* nickel vanadium arsenide NiVAs2 (space group Pmn2_1, No. 31), under uniaxial strain of -1.6% in the [100] direction: PBEsol first-shell Ni bond distance (max.) 2.917 Å, mean ε_trans 0.500 %